ZrOTe in P4/nmm, no. 129 by r²SCAN+rVV10 → maximum over directions of the lattice thermal conductivity (LTC) at 300 K using r²SCAN with a dispersion correction 13.6 W/mK